DFT results

| Formula | Space group | System | Functional | Remark | Result |
|---|---|---|---|---|---|
| GaN | - | Fe-vacancy pair (FeGa–VN), charge 0, spin 2, about Cs symmetry, nucleus: Ga with 3 N at 1.94 Å, 3.08 Å from the atom with the most spin | r²SCAN on HSE06 geometries | - | quadrupole coupling eQVzz/h of ⁶⁹Ga 39.9 MHz; net spin on the atom (in its Voronoi cell) 0.020 electrons |
| Cu2O(100) with 5.6 bridging OH per nm² (a model of copper's native oxide) | - | RuO4 adsorbed, 1.43 nm² cell, gas at 10 Pa | transition-state theory on rev-vdW-DF2//r²SCAN+rVV10 | not checked against measurements; an electron probably moves on adsorption; its electronic state is in doubt | log10 of the equilibrium fractional coverage by the intact molecule, ignoring reactions (250 °C) 0.0 |
| amorphous Ta2O5 with 4.7 OH per nm² | - | MoO2Cl2 adsorbed, 1.27 nm² cell, gas at 10 Pa | transition-state theory on rev-vdW-DF2//r²SCAN+rVV10 | not checked against measurements; includes a surface proton's move; one patch of a glass that a learned potential made; the slab has a lower form | log10 of the equilibrium fractional coverage by the intact molecule, ignoring reactions (250 °C) -0.5 |
| reactant complex of the gas-phase reaction Si(CH3)3(N(CH3)2) + Si(OH)(OSiH3)3 → Si(CH3)3(OSi(OSiH3)3) + HN(CH3)2 | - | singlet; second reactant: a molecular model of a lone silanol; surface modeled: silica | r²SCAN-D4//ωB97X-D3(BJ) | not checked against measurements | enthalpy at 298 K relative to the separated reactants -53.9 kJ/mol |
| formation of MoO* and N(CH3)2* from MoO(N(CH3)2)* on the (111)-oriented Mo surface | - | - | optB88-vdW//rev-vdW-DF2 | the same calculation in rev-vdW-DF2 missed its lab check | activation barrier from the adsorbed reactant 0.62 eV |
| Ta | Im-3m | freestanding NW (wire axis ∥ [111], D = 1.73 nm), 37 atoms in one repeat length | PBEsol + non-self-consistent spin-orbit coupling on rescaled r²SCAN geometries | functionals differ widely on its moments; its moments gain little, and may vanish with more k-points | density of states at the Fermi level 0.986 states/(eV atom) |
| amorphous Si3N4 surface with 4.3 NH2 nm⁻² and 4.3 NH nm⁻² | - | reaction [C2F3O2]* + HfCl4 → Cl* + [C2F3O2]HfCl3 at a full inhibitor layer of CF3COOH (bound by CF3COOH + NH2* → C2O2F3* + NH3; 3.4 per nm²), surface cell area 1.16 nm², p = 10 Pa | transition-state theory on optB88-vdW//r²SCAN+rVV10 | not checked against measurements; its edge-sharing tetrahedra may be unusually reactive; one patch of a glass that a learned potential made; the slab has a lower form; with estimated vibrations | log10 of the net rate per site in s⁻¹, ignoring competing reactions (150 °C) -12.4; log10 of the net rate per site in s⁻¹, ignoring competing reactions (250 °C) -10.4; log10 of the net rate per site in s⁻¹, ignoring competing reactions (350 °C) -9.0 |
| gaseous Sb(iPr)Cl2 | - | name: dichloro(isopropyl)antimony | ωB97M-V//ωB97X-D3(BJ) | not checked against measurements | vertical ionization energy 9.22 eV; adiabatic ionization energy 8.73 eV; adiabatic electron affinity 1.59 eV; anion vertical detachment energy 3.34 eV |